Calculated properties

## VFeSe2 in P2_1/c
r²SCAN+rVV10 results
largest local spin moment inside an integration sphere: 2.93 μB
energy of the lowest competing magnetic order relative to the lowest altermagnetic order: -170 meV per magnetic atom

## ZnBiF6 in R-3
DFT-r2SCAN results
average Bader volume of Bi: 15.0 Å³
average Bader volume of Zn: 8.2 Å³
average Bader volume of F: 16.1 Å³